{"formula": "MnPt4Zn3", "sg": "I4/mmm, tetragonal", "xc": "r2SCAN", "average atomic basin volume of manganese from Bader analysis [Å^3]": 9.9, "average atomic basin volume of platinum from Bader analysis [Å^3]": 18.5, "average atomic basin volume of zinc from Bader analysis [Å^3]": 10.2}